Calculated properties

Crystal, Space group, Functional, Result
rhombohedral ordered ZnS₀.₆Te₀.₄, R3m, GGA-PBEsol, V/N 22.5 Å³ per atom
orthorhombic Mg₂HgSTe₂, Imm2, PET-OMat-S (machine-learned potential), V/N 31.3 Å³ per atom
trigonal Ga₂AlN₂P, P3m1, HSE06, Debye temperature from elastic wave velocities 567.1 K
cubic SrMgTl₂, Fm-3m, mBEEF, V/N 28.4 Å³ per atom